Compound & Case & Theory & Remark & Segregation energy from the film's middle (negative if favorable) [eV per Sn] \\
\hline
substrate-free (100) film of beta-Ga$_2$O$_3$ (C2/m) made up of 6 cationic layers & indexed on a 12.2 × 3.0 × 5.8 Å cell, 2×1 cell, bare, doped with 1 Sn for Ga and 1 N for O per 35 Å² cell, dopants in the outermost cation layer & PBEsol on r²SCAN+rVV10 geometries & the same calculation in r2SCAN+rVV10 missed its lab check & 0.118 \\